| compound | space group | case | functional | mean nearest-neighbour (NN) spacing [Å] | film thickness measured between the outermost atomic centers [Å] | shortest nearest-neighbor distance [Å] |
|---|---|---|---|---|---|---|
| brookite TiO2 | Pbca | (010) surface, 13.9 Å film | PBE | 1.876 | 13.48 | 1.790 |